- perovskite-type CaTiO3 in which lanthanum replaces 4 of the calcium atoms and scandium replaces 4 of the titanium atoms in 8 formula units, single quasirandom supercell with P1 symmetry at zero stress: DD-PBE0 on r2SCAN+rVV10 geometries (remark: not checked against measurements) calculated VBM–CBM gap 4.21 eV